Calculated properties

Task: estimate the r2SCAN+U+rVV10 result for rhombohedral Cs2LiMoCl6 (R-3m, rhombohedral).
Answer: hull distance 0.0 meV per atom and ρ 3.62 g/cm^3

Q: What does r2SCAN+U give for cubic LaZn3Ti4O12 (Im-3, cubic)?
A: The interband contribution to ε2 at 0.5 eV is 1.7, the interband contribution to ε2 at 0.75 eV is 7.5, the interband contribution to ε2 at 1 eV is 0.96, the interband contribution to ε2 at 1.25 eV is 0.20, the interband contribution to ε2 at 1.5 eV is 0.02 and the interband contribution to ε2 at 2 eV is 0.00.